Computed values

We ran HSE06 (partly with r2SCAN force constants) + T-matrix and Boltzmann transport on Cu on C's site in 4H-SiC [P63mc] (4H polytype, quasi-cubic (k) C site, charge +3, Cu relaxed off the site, no free-carrier scattering, averaged over directions) (remark: the same calculation in r2SCAN missed its lab check on dopants that give free carriers; the defect's scattering is probably a little low; may not be converged in the phonon mesh; from a small supercell, whose images affect the defect strongly) and found that its lattice thermal conductivity κL (300 K, 1e17 defects/cm³) is 468 W/mK, its kL (300 K, defect conc. 1e18 cm⁻³) is 442 W/mK, its κ_lat(300 K) at a defect concentration of 1×10¹⁹ cm⁻³ is 331 W/mK and its κL at room temperature with 1 × 10²⁰ defects/cm³ is 144 W/mK.